Relaxed structures from a DFT study of interstitial Zn at the P core of the 30° Shockley partial in GaP (F-43m)

They can include metastable forms and reference structures, such as a clean host or a free molecule. Learned potentials proposed many of the starting structures, and made any amorphous part.

The defect in the dipole's cell (Ga288P288Zn, charge +1, net moment 1 μB), relaxed in r2SCAN:
577
Lattice="20.6184 -18.908 0.9328 19.5518 18.908 -0.8187 0 0 15.4207" pbc="T T T"
P 12.016 9.04 -0.343
Ga 27.621 9.834 -0.274
P 16.536 5.896 -0.175
Ga 25.437 6.679 -0.19
P 18.74 9.034 -0.157
P 25.411 9.034 -0.198
Ga 14.259 9.822 -0.227
P 14.283 12.19 -0.204
P 21.072 2.743 -0.064
Ga 16.601 3.539 -0.111
Ga 23.284 3.533 -0.085
P 23.223 5.89 -0.142
Ga 18.766 6.675 -0.143
Ga 20.967 9.816 -0.15
P 20.969 12.176 -0.118
Ga 16.526 12.969 -0.131
Ga 23.19 12.961 -0.143
P 16.585 15.332 -0.051
P 23.212 15.32 -0.071
Ga 14.628 0.396 0.046
Ga 21.188 0.385 0.047
Ga 18.827 16.133 -0.023
P 12.47 -0.44 0.12
Ga 25.824 -2.753 0.24
Ga 12.496 -2.804 0.271
P 28.167 -6.677 0.392
P 10.347 -3.738 0.447
P 30.425 -3.459 0.4
Ga 10.317 -6.054 0.45
Ga 30.406 -5.85 0.485
P 8.071 -6.733 0.573
Ga 5.865 -2.789 0.69
Ga 32.692 -2.707 0.819
P 5.911 -0.413 0.828
Ga 3.759 0.422 0.928
P 39.616 -0.406 1.048
Ga 37.415 0.4 1.103
P 32.856 -0.356 1.209
P 4.056 2.771 1.155
Ga 6.325 3.542 1.217
P 6.384 5.903 1.319
Ga 33.162 3.612 1.439
P 33.202 5.957 1.475
Ga 8.64 6.658 1.498
P 9.204 -0.589 1.604
P 10.987 2.699 1.622
P 30.953 2.888 1.613
Ga 28.756 6.735 1.616
P 28.745 9.078 1.632
Ga 10.894 9.853 1.559
Ga 13.219 3.529 1.732
P 13.164 5.89 1.658
P 26.559 5.905 1.728
Ga 15.402 6.677 1.737
P 15.386 9.04 1.714
Ga 24.301 9.816 1.739
P 17.731 2.748 1.84
P 24.405 2.747 1.846
Ga 26.608 3.546 1.79
P 19.887 5.89 1.793
Ga 22.109 6.674 1.787
P 22.081 9.032 1.774
Ga 17.622 9.82 1.767
P 17.635 12.183 1.799
P 24.296 12.173 1.768
Ga 19.866 12.969 1.819
P 28.887 -0.395 1.903
Ga 19.952 3.532 1.852
P 19.912 15.331 1.897
Ga 22.138 16.133 1.881
P 15.675 -0.402 2.016
P 22.325 -0.405 1.98
Ga 11.314 0.378 1.979
Ga 17.88 0.393 1.986
Ga 24.531 0.389 1.952
P 18.004 -16.141 2.114
Ga 20.23 -15.342 2.084
P 20.236 -3.545 2.108
Ga 15.786 -2.759 2.128
Ga 22.458 -2.762 2.113
P 20.294 -12.982 2.161
Ga 15.866 -12.177 2.219
Ga 22.527 -12.197 2.173
P 15.87 -9.823 2.242
P 22.549 -9.835 2.202
Ga 24.785 -9.056 2.247
Ga 18.091 -9.042 2.201
P 18.07 -6.685 2.185
P 24.778 -6.693 2.222
Ga 20.293 -5.903 2.172
P 13.578 -3.56 2.214
P 26.972 -3.541 2.205
Ga 29.201 -2.719 2.249
Ga 30.938 0.629 2.237
Ga 13.619 -5.919 2.259
Ga 27.013 -5.905 2.293
Ga 9.187 -2.89 2.299
P 29.279 -9.869 2.392
Ga 11.422 -9.076 2.368
P 11.412 -6.728 2.392
P 31.533 -6.673 2.445
Ga 6.959 -5.956 2.516
Ga 33.784 -5.916 2.647
P 6.971 -3.601 2.571
P 33.836 -3.551 2.727
Ga 7.193 0.404 2.656
Ga 36.101 -2.779 2.819
P 2.709 -0.406 2.853
Ga 0.515 0.405 2.904
P 36.33 -0.419 3.018
Ga 34.143 0.368 3.106
P 7.493 2.719 3.139
P 34.248 2.756 3.318
Ga 32.098 6.728 3.422
Ga 9.778 3.445 3.474
P 9.775 5.834 3.457
P 29.86 6.022 3.541
P 12.015 9.04 3.512
Ga 29.883 3.701 3.552
Ga 12.014 6.66 3.56
Ga 14.258 9.824 3.63
Ga 27.633 9.836 3.579
P 14.362 2.742 3.699
P 27.728 2.758 3.705
Ga 16.596 3.533 3.747
P 16.532 5.892 3.68
P 23.231 5.892 3.713
Ga 18.764 6.675 3.713
Ga 25.446 6.686 3.661
P 18.741 9.035 3.697
P 25.418 9.042 3.656
Ga 20.969 9.82 3.705
P 14.278 12.192 3.654
P 20.978 12.183 3.735
Ga 16.52 12.968 3.729
Ga 23.202 12.972 3.711
Ga 27.801 0.377 3.846
P 21.079 2.745 3.79
Ga 23.29 3.533 3.768
P 16.573 15.331 3.815
P 23.247 15.337 3.781
Ga 18.812 16.13 3.839
P 19.013 -0.4 3.914
P 25.61 -0.407 3.915
Ga 14.527 0.392 3.918
Ga 21.219 0.388 3.9
P 21.326 -16.137 4.006
Ga 23.566 -15.34 4.02
Ga 19.12 -2.758 4.027
P 12.293 -0.406 4.017
Ga 16.904 -15.343 4.059
P 16.963 -12.981 4.129
P 23.639 -12.98 4.104
Ga 19.186 -12.192 4.097
P 19.201 -9.831 4.126
Ga 21.429 -9.049 4.126
P 21.413 -6.689 4.108
Ga 16.958 -5.905 4.115
Ga 23.644 -5.911 4.134
P 23.589 -3.551 4.063
P 16.907 -3.547 4.054
Ga 12.452 -2.768 4.131
Ga 25.816 -2.759 4.099
Ga 25.883 -12.203 4.169
P 25.915 -9.836 4.188
Ga 14.762 -9.047 4.181
P 14.742 -6.694 4.172
P 28.171 -6.672 4.244
P 30.439 -3.45 4.244
P 12.549 -9.84 4.266
Ga 28.159 -9.052 4.293
Ga 10.275 -5.922 4.314
Ga 30.411 -5.842 4.335
P 10.232 -3.529 4.323
Zn 9.19 -0.565 4.338
P 8.067 -6.718 4.428
Ga 5.92 -2.779 4.542
Ga 32.729 -2.74 4.659
P 6.107 -0.403 4.651
Ga 31.008 0.625 4.727
Ga 3.874 0.402 4.765
P 39.574 -0.408 4.927
Ga 37.38 0.401 4.988
P 4.074 2.762 5.003
P 33.058 -0.414 5.052
Ga 6.337 3.529 5.064
P 6.391 5.896 5.164
Ga 33.189 3.618 5.266
P 33.212 5.961 5.328
Ga 8.642 6.656 5.347
P 30.994 2.871 5.426
Ga 10.893 9.854 5.413
P 10.953 2.684 5.497
P 13.154 5.876 5.516
Ga 28.755 6.739 5.492
P 28.745 9.081 5.497
Ga 13.205 3.508 5.595
Ga 26.607 3.548 5.618
P 19.888 5.89 5.647
P 26.558 5.908 5.584
Ga 15.396 6.668 5.592
Ga 22.109 6.673 5.638
P 15.383 9.033 5.568
P 22.079 9.03 5.628
Ga 17.621 9.815 5.622
Ga 24.298 9.811 5.593
P 24.29 12.167 5.626
P 29.074 -0.343 5.747
P 17.734 2.748 5.692
P 24.404 2.747 5.704
Ga 19.954 3.533 5.705
P 17.637 12.178 5.652
Ga 19.868 12.968 5.671
P 19.918 15.329 5.745
Ga 22.144 16.135 5.727
P 15.687 -0.405 5.834
Ga 17.888 0.393 5.817
Ga 24.52 0.39 5.832
Ga 20.223 -15.339 5.943
P 22.317 -0.405 5.854
P 17.996 -16.14 5.972
P 20.292 -12.979 6.018
Ga 22.524 -12.189 6.031
P 18.07 -6.683 6.046
Ga 20.293 -5.902 6.03
P 13.581 -3.565 6.041
P 20.236 -3.544 5.969
Ga 15.787 -2.762 5.97
Ga 22.458 -2.762 5.973
Ga 11.195 0.381 6.015
Ga 15.874 -12.174 6.071
P 15.873 -9.82 6.101
P 22.551 -9.828 6.057
Ga 18.094 -9.04 6.059
Ga 24.789 -9.049 6.103
P 24.787 -6.684 6.076
Ga 13.623 -5.923 6.1
Ga 27.025 -5.892 6.145
P 26.997 -3.523 6.055
Ga 29.231 -2.685 6.09
P 29.28 -9.87 6.245
Ga 11.422 -9.078 6.195
P 11.414 -6.732 6.196
P 31.53 -6.671 6.3
Ga 6.952 -5.968 6.379
Ga 9.156 -2.894 6.383
Ga 33.782 -5.918 6.511
P 6.945 -3.618 6.456
P 33.829 -3.552 6.6
Ga 36.09 -2.77 6.686
P 2.734 -0.402 6.67
Ga 0.539 0.406 6.731
Ga 7.069 0.411 6.695
P 36.275 -0.405 6.914
Ga 34.08 0.432 7.003
P 7.46 2.737 7.011
P 9.162 -0.586 7.064
P 34.242 2.791 7.179
Ga 9.759 3.459 7.345
P 9.766 5.842 7.315
Ga 32.095 6.733 7.272
Ga 29.892 3.6 7.373
P 29.88 5.955 7.39
Ga 12.01 6.661 7.415
P 12.015 9.04 7.366
Ga 27.621 9.833 7.435
P 16.535 5.896 7.535
Ga 25.438 6.678 7.516
P 25.411 9.033 7.511
Ga 14.26 9.818 7.485
P 14.285 12.185 7.507
Ga 27.9 0.431 7.641
P 14.376 2.74 7.554
P 21.073 2.743 7.646
P 27.715 2.778 7.555
Ga 16.601 3.539 7.6
Ga 23.285 3.533 7.622
P 23.223 5.89 7.568
Ga 18.765 6.675 7.567
P 18.74 9.034 7.553
Ga 20.967 9.816 7.56
P 20.968 12.176 7.592
Ga 16.527 12.966 7.581
Ga 23.189 12.961 7.567
P 23.211 15.32 7.639
P 16.588 15.329 7.663
Ga 18.83 16.131 7.692
P 12.465 -0.442 7.842
P 18.977 -0.4 7.776
P 25.69 -0.395 7.753
Ga 14.625 0.394 7.76
Ga 21.189 0.386 7.761
P 21.334 -16.137 7.855
Ga 16.912 -15.337 7.92
Ga 23.574 -15.34 7.868
P 16.891 -3.543 7.912
P 23.603 -3.543 7.917
Ga 19.107 -2.756 7.883
Ga 25.833 -2.752 7.946
P 16.965 -12.976 7.986
P 23.642 -12.98 7.953
Ga 19.189 -12.19 7.955
Ga 25.888 -12.211 8.019
P 19.205 -9.829 7.982
P 25.917 -9.841 8.041
Ga 14.753 -9.045 8.037
Ga 21.433 -9.046 7.982
P 14.729 -6.688 8.03
P 21.42 -6.685 7.963
Ga 16.948 -5.902 7.971
Ga 23.651 -5.904 7.988
Ga 12.494 -2.806 7.983
P 12.532 -9.824 8.121
Ga 28.159 -9.057 8.147
P 28.168 -6.676 8.1
P 30.423 -3.456 8.103
Ga 10.316 -6.056 8.163
Ga 30.407 -5.849 8.193
P 10.346 -3.74 8.175
P 8.07 -6.735 8.283
Ga 5.864 -2.787 8.405
Ga 32.692 -2.737 8.521
P 5.908 -0.411 8.552
Ga 3.756 0.424 8.644
P 39.626 -0.408 8.775
Ga 37.431 0.4 8.825
P 32.907 -0.377 8.903
P 4.057 2.772 8.865
Ga 6.329 3.539 8.933
P 6.384 5.902 9.03
Ga 33.194 3.624 9.138
P 33.207 5.965 9.182
Ga 8.639 6.656 9.209
P 10.984 2.691 9.333
P 30.972 2.915 9.333
Ga 28.756 6.734 9.321
P 28.745 9.077 9.343
Ga 10.894 9.849 9.269
P 9.192 -0.609 9.392
Ga 13.213 3.525 9.441
P 13.162 5.888 9.368
P 26.558 5.908 9.437
Ga 15.4 6.674 9.448
P 15.385 9.037 9.426
Ga 24.298 9.813 9.448
Ga 26.604 3.551 9.487
P 19.885 5.889 9.503
Ga 22.107 6.673 9.495
P 22.079 9.03 9.484
Ga 17.621 9.818 9.478
P 17.636 12.181 9.511
P 24.293 12.169 9.477
Ga 19.867 12.968 9.53
P 17.727 2.747 9.551
P 24.404 2.748 9.554
Ga 19.949 3.532 9.561
P 19.916 15.329 9.61
Ga 22.142 16.13 9.595
P 15.658 -0.401 9.737
P 22.331 -0.404 9.689
P 28.921 -0.395 9.657
Ga 11.292 0.365 9.701
Ga 17.867 0.392 9.699
Ga 24.539 0.391 9.657
Ga 30.977 0.638 9.741
P 18.011 -16.14 9.825
Ga 20.236 -15.34 9.797
P 20.239 -3.543 9.818
Ga 15.782 -2.759 9.84
Ga 22.461 -2.761 9.823
P 20.297 -12.98 9.873
Ga 15.874 -12.173 9.927
Ga 22.529 -12.195 9.886
P 22.552 -9.833 9.913
Ga 18.094 -9.04 9.911
P 18.071 -6.684 9.896
P 24.782 -6.69 9.932
Ga 20.295 -5.902 9.882
P 13.577 -3.562 9.926
P 26.981 -3.537 9.916
P 15.872 -9.821 9.952
Ga 24.788 -9.054 9.957
Ga 13.616 -5.92 9.969
Ga 27.018 -5.904 10.002
Ga 9.186 -2.892 10.035
Ga 29.219 -2.738 9.97
P 29.279 -9.87 10.102
Ga 11.421 -9.075 10.078
P 11.409 -6.729 10.105
P 31.532 -6.676 10.154
Ga 6.955 -5.961 10.225
P 6.971 -3.612 10.279
Ga 33.785 -5.925 10.358
P 33.837 -3.558 10.436
Ga 7.212 0.386 10.376
Ga 36.102 -2.784 10.531
P 2.723 -0.408 10.574
Ga 0.528 0.405 10.626
P 36.323 -0.42 10.733
Ga 34.149 0.395 10.807
P 7.496 2.71 10.851
P 34.258 2.769 11.028
Ga 32.101 6.728 11.131
Ga 9.778 3.443 11.186
P 9.774 5.832 11.168
P 12.015 9.039 11.223
Ga 29.859 3.704 11.259
P 29.861 6.022 11.25
Ga 12.013 6.658 11.271
Ga 14.257 9.822 11.342
Ga 27.631 9.836 11.288
P 14.354 2.74 11.41
P 27.712 2.771 11.416
P 16.529 5.889 11.391
P 23.228 5.893 11.421
Ga 18.761 6.672 11.424
Ga 25.442 6.687 11.37
P 18.74 9.032 11.408
P 25.416 9.042 11.365
Ga 20.968 9.818 11.415
P 14.278 12.192 11.367
P 20.978 12.18 11.447
Ga 16.521 12.967 11.44
Ga 23.203 12.969 11.421
P 21.075 2.744 11.498
Ga 16.59 3.529 11.458
Ga 23.285 3.535 11.476
P 16.573 15.33 11.527
P 23.252 15.333 11.492
Ga 18.813 16.129 11.55
P 19.008 -0.402 11.62
P 25.612 -0.408 11.623
Ga 14.486 0.39 11.635
Ga 21.212 0.388 11.604
Ga 27.789 0.403 11.565
P 21.331 -16.137 11.719
Ga 23.571 -15.341 11.733
Ga 19.118 -2.759 11.736
P 12.251 -0.421 11.732
Ga 16.92 -15.338 11.771
P 16.965 -12.977 11.84
P 23.64 -12.981 11.816
Ga 19.189 -12.19 11.808
P 19.202 -9.83 11.836
Ga 21.43 -9.047 11.837
P 21.414 -6.688 11.819
Ga 16.957 -5.905 11.824
Ga 23.646 -5.91 11.845
P 16.905 -3.548 11.764
P 23.592 -3.55 11.773
Ga 12.444 -2.774 11.841
Ga 25.82 -2.762 11.81
Ga 25.884 -12.204 11.88
P 25.915 -9.837 11.899
Ga 14.762 -9.048 11.891
P 14.741 -6.695 11.882
P 12.548 -9.841 11.975
Ga 28.159 -9.056 12.004
P 28.169 -6.676 11.956
Ga 10.267 -5.913 12.023
Ga 30.411 -5.86 12.05
P 10.233 -3.532 12.034
P 30.434 -3.468 11.963
P 8.063 -6.721 12.138
Ga 5.93 -2.79 12.252
Ga 32.715 -2.761 12.362
P 6.159 -0.422 12.358
Ga 3.923 0.398 12.467
P 39.57 -0.409 12.639
Ga 30.963 0.637 12.643
P 33.014 -0.412 12.719
Ga 37.374 0.403 12.703
P 4.085 2.76 12.712
Ga 6.345 3.529 12.774
P 6.393 5.896 12.875
Ga 33.199 3.621 12.978
P 33.208 5.962 13.039
P 30.983 2.9 13.137
Ga 8.644 6.656 13.058
Ga 10.894 9.851 13.125
P 10.947 2.674 13.208
P 13.152 5.874 13.227
Ga 28.75 6.742 13.203
P 28.743 9.083 13.206
Ga 13.196 3.506 13.305
Ga 26.592 3.557 13.338
P 26.553 5.913 13.294
Ga 15.394 6.667 13.303
Ga 22.108 6.672 13.349
P 15.383 9.032 13.279
P 22.078 9.029 13.339
Ga 17.621 9.815 13.332
Ga 24.298 9.81 13.304
P 24.289 12.165 13.337
P 17.731 2.747 13.402
P 24.395 2.748 13.411
Ga 19.952 3.531 13.415
P 19.887 5.889 13.357
P 17.638 12.177 13.362
Ga 19.869 12.967 13.381
Ga 22.148 16.135 13.435
P 15.678 -0.405 13.537
P 29.02 -0.365 13.472
Ga 17.882 0.392 13.522
Ga 24.503 0.39 13.536
P 19.921 15.33 13.455
P 22.306 -0.407 13.555
P 17.998 -16.139 13.686
Ga 20.226 -15.34 13.656
P 20.292 -12.98 13.729
Ga 22.524 -12.191 13.742
Ga 20.292 -5.904 13.74
P 13.58 -3.567 13.75
P 20.234 -3.546 13.678
Ga 15.784 -2.762 13.68
Ga 22.455 -2.764 13.682
Ga 11.176 0.36 13.716
Ga 15.873 -12.174 13.783
P 15.871 -9.821 13.812
P 22.551 -9.829 13.768
Ga 24.788 -9.05 13.814
Ga 18.092 -9.042 13.769
P 18.069 -6.685 13.755
P 24.785 -6.685 13.788
Ga 13.62 -5.924 13.811
P 26.991 -3.527 13.77
Ga 29.231 -2.715 13.818
Ga 11.421 -9.077 13.905
P 11.411 -6.732 13.902
Ga 27.023 -5.897 13.858
P 29.281 -9.87 13.956
P 31.53 -6.675 14.015
Ga 6.951 -5.97 14.09
Ga 9.162 -2.888 14.065
Ga 33.779 -5.913 14.221
P 6.953 -3.624 14.168
P 33.819 -3.542 14.312
Ga 36.083 -2.769 14.393
P 2.752 -0.402 14.366
Ga 0.55 0.404 14.434
Ga 7.092 0.402 14.393
P 36.236 -0.401 14.611
P 9.177 -0.6 14.698
Ga 34.03 0.436 14.736
P 7.462 2.733 14.724
P 34.23 2.793 14.896
P 9.767 5.843 15.026
Ga 32.091 6.731 14.989
Ga 9.758 3.459 15.052
Ga 29.874 3.606 15.115
P 29.873 5.958 15.097
Ga 12.011 6.662 15.126
P 14.376 2.741 15.263
P 27.7 2.777 15.262
Ga 27.853 0.428 15.375
P 18.978 -0.401 15.479
P 25.654 -0.398 15.453
P 21.337 -16.139 15.565
Ga 16.904 -15.339 15.631
Ga 23.577 -15.344 15.576
P 16.89 -3.545 15.62
P 23.596 -3.546 15.627
Ga 19.107 -2.758 15.592
P 16.961 -12.978 15.698
P 23.643 -12.983 15.663
Ga 19.186 -12.192 15.665
Ga 25.888 -12.211 15.728
P 19.203 -9.831 15.692
Ga 14.752 -9.046 15.748
Ga 21.431 -9.048 15.693
P 14.728 -6.689 15.74
P 21.417 -6.688 15.674
Ga 16.947 -5.903 15.681
Ga 23.647 -5.907 15.699
P 12.53 -9.825 15.83
P 25.916 -9.842 15.752
Ga 28.159 -9.057 15.858
